In4Te3S2 in C2/m, monoclinic
functional: r2SCAN+rVV10
density: 6.00 g/cm³
energy above competing phases: 68 meV/atom
cohesive energy: 3.19 eV/atom
states at Fermi level: 0.22 per eV per atom

Ag2BeSiTe4 in I-4
functional: r²SCAN
electronic permittivity by r2SCAN: 9.01